AlN (aluminum nitride), nearest-neighbor Sc_Al–v_Al pair, charge -1, spin 1, about Cs symmetry, nucleus: Al with 4 N at 1.87 to 1.89 Å, 1.89 Å from the atom with the most spin, mean of 2 alike | r2SCAN on HSE06 geometries (remark: the isotropic part lacks core polarization) | isotropic ²⁷Al hyperfine coupling a: -12.5 MHz | axial ²⁷Al hyperfine coupling b (A∥ = a + 2b): 0.59 MHz